CCSD(T)//PBE0-D3(BJ) run on gas-phase reaction Mo(vinyl)F5 → MoF5 + vinyl (remark: not checked against measurements) finished: bond dissociation enthalpy, ΔH_298 = 140.5 kJ/mol
r2SCAN-D4//PBE0-D3(BJ) run on gas-phase reaction ZrF3(OH) → ZrF3 + OH (remark: not checked against measurements) finished: bond dissociation enthalpy, ΔH_298 = 526.7 kJ/mol
ωB97M-V//PBE0-D3(BJ) run on gas-phase reaction SiBr(NMe2)3 → SiBr(NMe2)2 + NMe2 (remark: not checked against measurements) finished: bond dissociation enthalpy, ΔH_298 = 412.3 kJ/mol, ΔG_rxn at 298 K and 1 bar = 355 kJ/mol, ΔG_rxn at 500 K and 1 bar = 315 kJ/mol, ΔG_rxn at 700 K and 1 bar = 275 kJ/mol
PBE0-D3(BJ) run on gas-phase reaction Sn(allyl)2 → Sn(allyl) + allyl (remark: not checked against measurements) finished: bond dissociation enthalpy, ΔH_298 = 170.8 kJ/mol, ΔS_rxn at 298 K and 1 bar = 172 J/(mol K)
PBE0-D3(BJ) run on gas-phase reaction SbHMe2 → SbMe2 + H finished: bond dissociation enthalpy, ΔH_298 = 269.0 kJ/mol, ΔS_rxn at 298 K and 1 bar = 112 J/(mol K)
PBE0-D3(BJ) run on gas-phase reaction SiCl3(OiPr) → SiCl3 + OiPr (remark: not checked against measurements) finished: bond dissociation enthalpy, ΔH_298 = 468.5 kJ/mol, ΔS_rxn at 298 K and 1 bar = 188 J/(mol K)
PBE0-D3(BJ) run on gas-phase reaction CF3I → CF2I + F finished: bond dissociation enthalpy, ΔH_298 = 484.0 kJ/mol, ΔS_rxn at 298 K and 1 bar = 159 J/(mol K)
PBE0-D3(BJ) run on gas-phase reaction W(CO)5(NH3) → W(CO)4(NH3) + CO (remark: this method missed its lab check) finished: bond dissociation enthalpy, ΔH_298 = 186.2 kJ/mol, ΔS_rxn at 298 K and 1 bar = 179 J/(mol K)
ωB97M-V//PBE0-D3(BJ) run on gas-phase reaction Ru(PhEt)(dmbd) → Ru(PhEt) + dmbd, PhEt: ethylbenzene, dmbd: 2,3-dimethylbutadiene (remark: not checked against measurements; unsure, as CCSD(T) disagrees) finished: bond dissociation enthalpy, ΔH_298 = 343.9 kJ/mol, ΔG_rxn at 298 K and 1 bar = 279 kJ/mol, ΔG_rxn at 500 K and 1 bar = 235 kJ/mol, ΔG_rxn at 700 K and 1 bar = 191 kJ/mol
ωB97M-V//PBE0-D3(BJ) run on gas-phase reaction Pt(tfac)2 → Pt(tfac) + tfac, tfac: trifluoroacetylacetonato (remark: not checked against measurements) finished: bond dissociation enthalpy, ΔH_298 = 454.9 kJ/mol, ΔG_rxn at 298 K and 1 bar = 382 kJ/mol, ΔG_rxn at 500 K and 1 bar = 331 kJ/mol, ΔG_rxn at 700 K and 1 bar = 280 kJ/mol
ωB97M(2)//PBE0-D3(BJ) run on gas-phase reaction SiH3(NMe2) → SiH2(NMe2) + H finished: bond dissociation enthalpy, ΔH_298 = 374.4 kJ/mol
ωB97M(2)//PBE0-D3(BJ) run on gas-phase reaction AlBr3(PH3) → AlBr3 + PH3 (remark: this method missed its lab check) finished: bond dissociation enthalpy, ΔH_298 = 73.8 kJ/mol